{"compound": "MgRuIrSn", "space_group": "F-43m, #216", "system": "(110) face, 4.4 Å thick film", "method": "DFT-r2SCAN", "density of states within about 0.2 eV of the Fermi level [states/eV per atom]": 1.032}
{"compound": "scheelite LuPO4", "system": "(001) face, 5.5 Å thick film", "method": "r²SCAN+rVV10", "electron affinity [eV]": 2.19}
{"compound": "HfAlC2", "space_group": "P4/mmm, #123", "method": "PET-OMat-S (machine-learned potential)", "remark": "without LO-TO splitting", "highest zone-center phonon [cm-1]": 688}
{"compound": "V2RhPt3", "space_group": "Pmm2, #25", "method": "DFT-HSE06", "density of states within about 0.2 eV of the Fermi level [states/eV per atom]": 0.555}
{"compound": "Hf4IrRh3As4", "space_group": "P-43m, #215", "method": "DFT-PBEsol", "transverse speed of sound in a polycrystal [km/s]": 2.315, "elastic Debye temperature [K]": 294.2}
{"compound": "Na3LuCl6", "space_group": "R-3", "method": "DFT-HSE06", "calculated band gap [eV]": 6.87}
{"compound": "TaCo2Al5", "space_group": "I4/mmm", "method": "DFT-HSE06", "density of states within about 0.4 eV of the Fermi level [states/eV per atom]": 0.128}
{"compound": "Ca3Co2O6", "space_group": "R-3c", "system": "Mn substituting for Co (site 1 of 2), 1 in 8", "method": "DFT-PBEsol", "density of states within about 0.4 eV of the Fermi level [states/eV per atom]": 0.291, "spin polarisation near the Fermi level [%]": -55.07, "net spin moment of the cell [μB]": 14, "largest spin moment on one atom [μB]": 2.637}